CaV₃O₇ (space group Pnma, no. 62) by r²SCAN+U → largest spin moment within a sphere 0.71 μB, mean spin splitting in the top 1 eV of filled states 0.001 eV, mean spin splitting in the bottom 1 eV of empty states 0.003 eV
UPdSb (space group P6₃/mmc, no. 194) by r2SCAN meta-GGA → states at the Fermi level 0.40 per eV per atom